According to DFT (r2SCAN), Y replacing La (YLa) in AuCu3-type LaSn3 (1 out of 8) has a density of states within about 0.4 eV of the Fermi level of 0.530 states/eV per atom.

At the hybrid DFT (HSE06) level, Hf6ZrTiO16 (Amm2, no. 38) shows a theoretical band gap of 5.06 eV.

According to DFT-PBEsol, ordered Hf0.5Ti0.5Si (Pmn2_1, no. 31) has a density of states within about 0.2 eV of the Fermi level of 0.276 states/eV per atom.

At the DFT-PBEsol level, AuSe (0 1 0) (C2/m, no. 12) (t_film = 5.6 Å) shows a mean distance to the nearest neighbour of 2.462 Å, a distance between the film's outermost nuclei of 4.195 Å and a shortest distance between two atoms of 2.404 Å.

According to DFT-PBEsol, Ba2SrHf2TiO9 (Cmmm) (remark: doubtful: the cell and its end members may not have kept one structure) has an energy of mixing from Ba2SrTi3O9 and Ba2SrHf3O9 in the Cmmm structure of 5.334 meV/atom.

According to DFT-PBE, the (010) surface of TiNbO4 (Cmmm) (10.1 Å film) has a work function of 4.35 eV.

According to DFT (r2SCAN), TiCoCuAl (1 1 0) (Pmm2, no. 25) (t_film = 6.5 Å) has a density of states within about 0.2 eV of the Fermi level of 0.836 states/eV per atom.

According to DFT (r2SCAN), a neutral H interstitial (H(i)) in Y2O3 (R-3c, no. 167) (30-site supercell) has a largest shift of a host atom of 0.104 Å.

According to HSE06@PBE, an isolated sheet of Sn3S2Se4 (Cm, no. 8) (2L) has a theoretical smallest direct gap of 1.332 eV.

At the DFT (LDA) level, a neutral vacant Mg site (VMg) (site 3 of 3) in Mg5ZnS6 (Cmmm, no. 65) (24-atom cell, μi = μi(pure element)) (remark: doubtful: it includes the strain energy of another functional's geometry) shows a formation energy of 5.29 eV.

At the PBE+D3(BJ) level, neutral Te on the Se site (TeSe) (site 1 of 2) in In4TeSe2S (P3m1, no. 156) (32-atom cell, μi = μi(pure element)) shows a formation energy of 0.48 eV.

According to DFT-PBE, a neutral N vacancy (site 3 of 6) in InGa2N3 (P3m1) (36-atom cell) (remark: doubtful) has a net spin moment of the cell of 0.124 μB and a largest spin moment on one atom of 0.013 μB.

At the DFT-PBEsol level, AuCuSn2 (11-20) (P-6m2, no. 187) (t_film = 8.5 Å) (remark: doubtful) shows a density of states within about 0.2 eV of the Fermi level of 0.374 states/eV per atom.

According to DFT-PBE, a neutral vacant Ta site (VTa) in HfTaC2 (R-3m, no. 166) (28-site supercell) has a density of states within about 0.4 eV of the Fermi level of 0.235 states/eV per atom.

At the PBE+D3 level, an isolated sheet of CdCl2-type CdBr2 (1 monolayer) shows an ionization potential of 7.22 eV.

At the r2SCAN0 level, CsRb3Ga4S8 (C2, no. 5) shows a theoretical band gap of 5.21 eV.

According to DFT (LDA), InAl2P2As (P3m1, no. 156) has a theoretical band gap of 1.31 eV.

According to DFT-PBEsol, In2Bi (P6_3/mmc, no. 194) has a density of states within about 0.2 eV of the Fermi level of 0.398 states/eV per atom.

At the DFT (LDA) level, ordered Ga0.75Al0.25N (0 1 0) (Cm, no. 8) (t_film = 6.3 Å) shows an electron affinity of 4.17 eV.

According to DFT-PBEsol, ordered AlAs0.5Sb0.5 (11-20) (R3m, no. 160) (t_film = 8.4 Å) has an electron affinity of 4.29 eV.

According to PET-OMat-S (machine-learned potential), a neutral Si-on-Sn antisite in SnSiC2 (P63mc) (32-atom cell, from the pure elements) has a formation energy of -2.16 eV.

At the WC level, HfMoN2 (P-6m2, no. 187) shows a density of states within about 0.4 eV of the Fermi level of 0.297 states/eV per atom.

According to WC, TaNSe (P2_1/c, no. 14) has a density of states within about 0.4 eV of the Fermi level of 0.138 states/eV per atom.

According to DFT-PBE, the (100) surface of Sr2TiSnO6 (I4/m) (8.5 Å film) has an ionization potential of 6.09 eV.